Calculated properties

a-InGaZnO4 at a low density of 5.24 g/cm³, In atom (neighbours O at 2.12, 2.14, 2.16, 2.16, 2.25 and 2.33 Å; nearest metal Ga at 3.08 Å; 4.63 Å from the defect) at an O vacancy (charge +1; the missing O was bonded to 1 In, 1 Ga and 1 Zn; nearest metals Ga at 1.7 Å, In at 2.2 Å, Zn at 3.0 Å, Zn at 3.4 Å and Zn at 3.8 Å) | r²SCAN (remark: not checked against measurements; a learned potential made the glass; this method's Ga and In couplings were 30 to 70% too small in two measured radicals; the isotropic part lacks core polarization; this form is never the stable one in HSE06) | isotropic ¹¹⁵In hyperfine coupling -20.2 MHz | principal ¹¹⁵In hyperfine value (smallest in size) -19.9 MHz | principal ¹¹⁵In hyperfine value (middle in size) -20.0 MHz | principal ¹¹⁵In hyperfine value (largest in size) -20.6 MHz